Within SevenNet-0 (machine-learned potential), ZnGaBi (F-43m) is found to have a volume per atom of 25.5 A^3/atom.
Within rVV10, Mn$_2$SSe$_2$ (R$\bar{3}$m) is found to have a volume per atom of 19.7 A^3/atom.
Cd$_3$MgS$_2$Te$_2$ (Cm) was studied in DFT-r2SCAN, where its volume per atom equals 29.2 A^3/atom.
NbSe$_8$Ta (P422) was studied in DFT-r2SCAN, where its volume per atom equals 22.9 A^3/atom.
TiPd2In (P63/mmc) was studied in DFT-r2SCAN, where its volume per atom equals 17.3 A^3/atom.
Within DFT-PBEsol, AsBiHg (P3m1) is found to have a volume per atom of 26.3 A^3/atom.
Within MACE-MPA-0 (machine-learned potential), Cu$_2$In$_2$S$_3$Se$_2$Zn (Cm) is found to have a volume per atom of 22.9 A^3/atom.
Within DFT-PBEsol, As$_4$Co$_3$RhS$_4$ (R3) is found to have a volume per atom of 14.4 A^3/atom.
Within DFT-r2SCAN, Ag$_2$S$_2$SeTeY$_2$ (P1) is found to have a volume per atom of 24.4 A^3/atom.
Pt5Pd (P4/mmm) was studied in MACE-MPA-0 (machine-learned potential), where its volume per atom equals 15.6 A^3/atom.
Al$_4$CoNi$_2$ (C2/m) was studied in DFT-r2SCAN, where its volume per atom equals 12.8 A^3/atom.
Cu$_4$MnSe$_2$Te$_2$ (C2) was studied in DFT-PBEsol, where its volume per atom equals 20.4 A^3/atom.
MoS$_8$Ta$_2$Zr (Pmm2) was studied in HSE06+D3(BJ), where its volume per atom equals 18.6 A^3/atom.
Ni$_6$Se$_2$Sn (I4mm) was studied in DFT-PBEsol, where its volume per atom equals 13.6 A^3/atom.
PbSSeSn (Cm) was studied in PET-OMat-S (machine-learned potential), where its volume per atom equals 28.3 A^3/atom.
Within DFT-PBEsol, NiAs-type MgSe is found to have a volume per atom of 20.3 A^3/atom.
B$_2$CoNi (Pmc2$_1$) was studied in PET-OMat-S (machine-learned potential), where its volume per atom equals 7.9 A^3/atom.
Within MACE-MPA-0 (machine-learned potential), HfMg$_3$Ni$_4$ (P4/mmm) is found to have a volume per atom of 14.9 A^3/atom.
NiYb (Pnma) was studied in DFT-r2SCAN, where its volume per atom equals 19.6 A^3/atom.
CsRb3Au4O4 (Imm2) was studied in MACE-MPA-0 (machine-learned potential), where its volume per atom equals 26.1 A^3/atom.
L12 NbRu$_3$ was studied in DFT-PBEsol, where its volume per atom equals 14.3 A^3/atom.
La4PdPSeS (P2/m) was studied in PET-OMAD-S (machine-learned potential), where its volume per atom equals 26.5 A^3/atom.
AgCu$_3$Pd$_6$Sb$_2$ (Cm) was studied in PET-OMAD-S (machine-learned potential), where its volume per atom equals 14.9 A^3/atom.
Within PET-OMat-S (machine-learned potential), Al$_3$Au$_2$Ba (C2/m) is found to have a volume per atom of 22.7 A^3/atom.